DFT results

tetragonal BaGaAl (space group No. 129), Hg atom occupying a Ga lattice site, 1 out of 8
functional: PBEsol+D3(BJ)
computed energy gap between occupied and unoccupied states: 0.000 eV

TiGe2 (space group P6222), (0001) surface, 11.3 Å film
functional: r2SCAN
mean density of states in a window of roughly ±0.2 eV centred on EF: 0.552 states/eV per atom

hexagonal ScCo2 (10-10) (space group No. 194), 4.1 Å thick
functional: HSE03
net spin moment: 1.0 μB per atom

tetragonal ZnGa2SiAs4 (space group No. 121)
functional: rVV10
polycrystalline shear modulus in the Voigt-Reuss-Hill approximation: 39.81 GPa
VRH-averaged elastic modulus E: 98.27 GPa
elastic stiffness c11: 99.16 GPa
elastic stiffness c12: 42.15 GPa
elastic stiffness c13: 43.77 GPa
elastic stiffness c33: 97.05 GPa